Computed values

At the v2-sregTM level, VIrRhCo (Pmmm, #47) shows an electronic density of states near the Fermi level (within about 0.2 eV) of 0.558 states/eV per atom and an average Fermi velocity of 4.268 10⁵ m/s.
At the r2SCAN meta-GGA level, La2Pt3ZnSn4 (P-4m2, #115) ((001) in-plane biaxial strain of +3%) shows an electronic density of states near the Fermi level (within about 0.2 eV) of 0.428 states/eV per atom and a mean in-plane normal stress in the tension-positive convention of 2.505 GPa.
According to HSE06 hybrid DFT, TiNbPd8 (P4/m, #83) (pressure: 6 GPa) has an electronic density of states near the Fermi level (within about 0.2 eV) of 0.607 states/eV per atom.
At the WC level, MoRu2 (C2/m, #12) ([100] axis strained uniaxially by +1%) shows an electronic density of states near the Fermi level (within about 0.2 eV) of 0.844 states/eV per atom.